First-principles data

[r2SCAN+rVV10] tetragonal (P42/nmc) Hf0.25Zr0.75O2 with Ca on 6.25% of the cation sites and compensating vacancies on 3.12% of the O sites, stress-free, one quasi-random Zr23Hf7Ca2O62 cell (remark: the tetragonal cell is distorted, and is tetragonal only on average): mean Born effective charge of Ca = 2.54 e, mean Born effective charge of Zr = 5.36 e, mean Born effective charge of Hf = 5.19 e, mean Born effective charge of O = -2.66 e